Calculated properties

reaction Ir(C2H4)2(acac)* → Ir(C2H4)(acac)* + C2H4* on Ir(111) precovered with 5.6 NH per nm², 1.61 nm² cell, acac: acetylacetonate | r2SCAN+rVV10//rev-vdW-DF2 (remark: the same calculation in rev-vdW-DF2 missed its lab check on clean surfaces' barriers; the layer has a lower arrangement that the search missed; the layer rearranges into a higher form than its reference, and a lower one may exist; the search may have missed a lower arrangement of the layer) | energy barrier for the surface reaction from the adsorbed initial state: 1.17 eV
reaction Ru(PhEt)(chd)* → Ru(PhEt)* + chd* on Ru(0001) precovered with 3.8 NH per nm², 1.59 nm² cell, PhEt: ethylbenzene, chd: 1,3-cyclohexadiene | rev-vdW-DF2 (remark: this method missed its lab check on clean surfaces' barriers; the path may rise further; only an estimate, as no saddle converged) | energy barrier for the surface reaction from the adsorbed initial state: 1.75 eV | saddle-point energy with respect to the gaseous reactant: 0.44 eV